SrTm2O4 (space group Pnma)
functional: r2SCAN+rVV10
energy of formation: -3.8 eV per atom

NiAs2O4 (space group P42/mbc), (110) surface, on: cation, u: Ni 5
functional: r2SCAN+U with 5 eV on Ni
adsorption energy of H2O on a metal or metalloid ion: -0.62 eV
adsorption energy of NH3 on a metal or metalloid ion: -0.81 eV
adsorption energy of H2O on a metal or metalloid ion less that of NH3: 0.19 eV

Hf₈N₅ (space group P-4m2), Gaᵢ
functional: DFT-r2SCAN
binding energy of one added Ga atom: -2.53 eV
volume that one added Ga atom takes up: 16.0 Å³
change of the cell's net moment with one Ga atom added: 0.00 μB

ZnCu₂SiTeS₃ (space group P1)
functional: HSE06+D3
energy of formation: -0.5 eV per atom